DFT results

Ti₂Co₂Cu (space group Immm), on the lattice of Ti2Co2Al
functional: HSE12s
computed bandgap: 0.0 eV

C54 TiSi2 (space group Fddd), -2.4% biaxial strain in the (001) plane
functional: PBEsol+DMFT
computed bandgap: 0.0 eV
measured: unstrained TiSi2 (face-centred orthorhombic, Fddd): band gap 0 eV (a metal, no gap)

TiRhCu (space group C2/c), +4.5% biaxial strain in the (010) plane
functional: DFT (r2SCAN)
computed bandgap: 0.0 eV

ZrO₂ (space group Pbca), on the lattice of SnO2
functional: hybrid DFT (HSE06)
computed bandgap: 5.6 eV
measured: ZrO2 (phase not stated): band gap 5.8 eV (gate oxide)